Within DFT-r2SCAN, Hf on Ga's site next to Zn on Ga's site in β-Ga2O3 [C2/m] (charge 0, on the Ga site with 6 O at 1.94 to 2.07 Å) (remark: such values missed their lab check, which had only other elements) is found to have a ΔEB(Ga 2p) w.r.t. perfect bulk (initial-state approx., 1 atom, 2.8 Å from defect center) of -0.02 eV, a ΔEB(Ga 2p) w.r.t. perfect bulk (initial-state approx., 1 atom, 4.0 Å from defect center) of -0.15 eV, a ΔEB(Ga 2p) w.r.t. perfect bulk (initial-state approx., 1 atom, 4.5 Å from defect center) of -0.25 eV and a ΔEB(Ga 2p) w.r.t. perfect bulk (initial-state approx., 1 atom, 4.7 Å from defect center) of 0.16 eV.

Within DFT-r2SCAN, the Ca_Ga–As_N center in wurtzite gallium nitride [P63mc] (q = +3) (remark: such values missed their lab check, which had only other elements) is found to have a ΔEB(Ga 2p) w.r.t. perfect bulk (initial-state approx., 1 atom, 3.0 Å from defect center) of 1.54 eV, a ΔEB(Ga 2p) w.r.t. perfect bulk (initial-state approx., 1 atom, 3.1 Å from defect center) of 1.47 eV, a ΔEB(Ga 2p) w.r.t. perfect bulk (initial-state approx., 1 atom, 3.3 Å from defect center) of 1.01 eV, an initial-state Ga 2p core-level shift (CLS, binding-energy scale) from the perfect lattice for one atom in the shell 3.5 Å from the defect center, ranked 3rd of the shell's 3 site classes by decreasing value of 1.12 eV, an initial-state Ga 2p core-level binding energy shift relative to the pristine crystal for an atom 3.5 Å from the defect center (2nd highest value among 3 inequivalent site types at that distance) of 1.36 eV and a Ga 2p binding energy shift from the defect-free crystal in the initial-state approximation, for one atom 3.5 Å from the defect centre (highest value of 3 site types at this distance) of 1.75 eV.